Formula & Space group & Theory & Effective mass of the hole polaron [m_0] \\
\hline
Li2NiO2 & Immm & r2SCAN+U & 8.0 \\
CdCl2-type NiO₂ & - & r2SCAN+U+rVV10 and r2SCAN+U & 3.9 \\
3R-AgInO₂ & - & r2SCAN meta-GGA & 2.0 \\
Ba₃Sn₂P₄ & P2₁/c, no. 14 & r2SCAN+rVV10 and r2SCAN & 1.9 \\
Ca₂SnS₄ & Pnma, no. 62 & r2SCAN+rVV10 and r2SCAN & 1.9 \\
NiGeSe₃ & C2/m, no. 12 & r2SCAN+rVV10 and r2SCAN & 1.4 \\
SrYAgSeS₂ & Cmcm, no. 63 & r2SCAN meta-GGA & 1.7 \\
AgCd₂InS₄ & Cm, no. 8 & r2SCAN+rVV10 and r2SCAN & 1.1 \\
SrInAlS4 & Cmcm & r2SCAN+rVV10 and r2SCAN & 5.1 \\
CuCo₄AlSe₈ & F4̄3m, no. 216 & r2SCAN meta-GGA & 3.5 \\
Ti₂NiRuSb₂ & I4̄2d, no. 122 & r2SCAN meta-GGA & 0.92 \\
SrHf(BO₃)₂ & R3̄, no. 148 & r2SCAN meta-GGA & 9.5 \\
fergusonite NdNbO₄ & - & r2SCAN meta-GGA & 6.9 \\
KLaSiSe₄ & P2₁, no. 4 & r2SCAN+rVV10 and r2SCAN & 1.7 \\
AgCuGa₂Te₂Se₂ & C2, no. 5 & r2SCAN+rVV10 and r2SCAN & 0.64 \\
MgSnN₂ & I4̄2d, no. 122 & r2SCAN meta-GGA & 1.9 \\
SrSb₂O₆ & P6₃/mcm, no. 193 & r2SCAN meta-GGA & 7.5 \\
Ce(IO₃)₄ & P4₂/n, no. 86 & r2SCAN+rVV10 and r2SCAN & 11 \\
Ag₂GeTeS₂ & Imm2, no. 44 & r2SCAN+rVV10 and r2SCAN & 0.29 \\
ZnO & P3m1, no. 156 & r2SCAN meta-GGA & 3.2 \\
CdBeSe2 & Pna21 & r2SCAN meta-GGA & 0.96 \\
Hf2RuPdSb2 & I-42d & r2SCAN meta-GGA & 0.58 \\
Cu2ZnSiTe2Se2 & Fmm2 & r2SCAN meta-GGA & 0.36 \\
SrSF & Cmce & r2SCAN meta-GGA & 2.6 \\
Ca₃UO₆ & R3̄, no. 148 & r2SCAN meta-GGA & 18 \\
MgZnSi₂P₄ & I4̄, no. 82 & r2SCAN meta-GGA & 0.54 \\
BaSrCa₂Sb₂O & I4mm, no. 107 & r2SCAN+rVV10 and r2SCAN & 0.36 \\
stannite-type Cu₂ZnSnS₄ & - & r2SCAN meta-GGA & 0.74 \\
ZnTa2O6 & P321 & r2SCAN meta-GGA & 6.0 \\
Ca₃In₂As₄ & Pnnm, no. 58 & r2SCAN+rVV10 and r2SCAN & 0.24 \\
BeZnGe₂As₄ & I4̄, no. 82 & r2SCAN meta-GGA & 0.31 \\
AgInP₂Se₆ & P3̄1c, no. 163 & r2SCAN+rVV10 and r2SCAN & 2.1 \\